Computed values

Formula & Symmetry & Case & Method & Calculated largest energy gap near the Fermi level [eV] & Calculated ε(lowest unoccupied) − ε(highest occupied) [eV] \\
\hline
Ca1 Mg1 O6 Ti2 & R3, No. 146 & Ga-on-Mg substitution (Ga$_{\mathrm{Mg}}$), 1 out of 4 & PBEsol & 3.395 & 0.000 \\
Pb1 Rb2 Te2 & Ibam, No. 72 & - & HSE06 & 1.911 & 1.911 \\